First-principles data

Crystal, System, Method, Remark, Result
isolated Mn adatom at the B-type step (triangular microfacet) on Ru(0001), -, transition-state theory on r2SCAN+rVV10 with PBEsol's prefactor, this method missed its lab check on barriers; the program warned about an electronic state; the slab's magnetism may be an artefact, edge-diffusion jump rate per path along the base of the step at 25 °C 8e+07 s⁻¹; edge-diffusion jump rate per path along the base of the step at 100 °C 6e+08 s⁻¹; edge-diffusion jump rate per path along the base of the step at 250 °C 6.1e+09 s⁻¹; edge-diffusion jump rate per path along the base of the step at 400 °C 2.2e+10 s⁻¹
amorphous indium gallium zinc oxide with an atomic ratio of In:Ga:Zn = 1:3:2, "O atom (bonded to 1 In, 1 Ga and 2 Zn; 3.69 Å from the defect) at an O vacancy (charge +2; the missing O was bonded to 2 In, 1 Ga and 1 Zn; nearest metals Zn at 2.2 Å, In at 2.3 Å, In at 2.3 Å, Ga at 2.9 Å and Ga at 3.2 Å)", r²SCAN, such values missed their lab check; a learned potential made the glass, ¹⁷O QCC (C_Q) 3.21 MHz; quadrupole asymmetry parameter η 0.41